{"compound": "α-NaS", "method": "PBEsol", "one-third of the trace of the high-frequency dielectric tensor": 3.864, "zero-frequency electronic refractive index (directional average)": 1.966}
{"compound": "PdK2Br4", "space_group": "P4/mmm", "method": "PBEsol", "remark": "doubtful", "one-third of the trace of the high-frequency dielectric tensor": 3.194, "zero-frequency electronic refractive index (directional average)": 1.787}
{"compound": "MgCaF4", "space_group": "P4/mmm", "method": "PBEsol", "one-third of the trace of the high-frequency dielectric tensor": 2.270, "zero-frequency electronic refractive index (directional average)": 1.507, "optical birefringence (extraordinary minus ordinary)": 0.010}
{"compound": "Y2O3", "space_group": "R-3c", "observed": "Y2O3 (Ia-3): electronic permittivity 3.64, refractive index 1.92 (mean index)", "method": "PBEsol", "one-third of the trace of the high-frequency dielectric tensor": 4.221, "zero-frequency electronic refractive index (directional average)": 2.054, "optical birefringence (extraordinary minus ordinary)": -0.058}
{"compound": "MgCdZn2O4", "space_group": "Amm2", "method": "PBE", "remark": "doubtful", "one-third of the trace of the high-frequency dielectric tensor": 4.971}
{"compound": "Li3Cl2Br", "space_group": "P3m1", "method": "LDA", "one-third of the trace of the high-frequency dielectric tensor": 2.628}
{"compound": "Bi3SbO4Br4", "space_group": "I4mm", "method": "PBE+D3(BJ)", "one-third of the trace of the high-frequency dielectric tensor": 6.857, "zero-frequency electronic refractive index (directional average)": 2.619}
{"compound": "Ca4SeO3", "space_group": "Pm-3m", "method": "PBEsol", "one-third of the trace of the high-frequency dielectric tensor": 4.625, "zero-frequency electronic refractive index (directional average)": 2.151, "optical birefringence (extraordinary minus ordinary)": 0.000}
{"compound": "zinc blende ZnS", "space_group": "F-43m", "observed": "electronic permittivity 5.14 (zincblende), refractive index 2.4 (zincblende, 300 K); ZnS (wurtzite, P63mc): size of the birefringence 0.004 (single crystal, at 1400 nm)", "method": "LDA", "one-third of the trace of the high-frequency dielectric tensor": 6.123, "zero-frequency electronic refractive index (directional average)": 2.474, "optical birefringence (extraordinary minus ordinary)": 0.000}
{"compound": "LaBr2Cl", "space_group": "Pm", "method": "PBEsol", "one-third of the trace of the high-frequency dielectric tensor": 4.422, "zero-frequency electronic refractive index (directional average)": 2.103}
{"compound": "SnGe2N4", "space_group": "P21/m", "method": "PBEsol", "remark": "doubtful", "one-third of the trace of the high-frequency dielectric tensor": 5.731}
{"compound": "BaPbZrSnO6", "space_group": "F-43m", "method": "PBE", "one-third of the trace of the high-frequency dielectric tensor": 5.571, "zero-frequency electronic refractive index (directional average)": 2.360, "optical birefringence (extraordinary minus ordinary)": 0.000}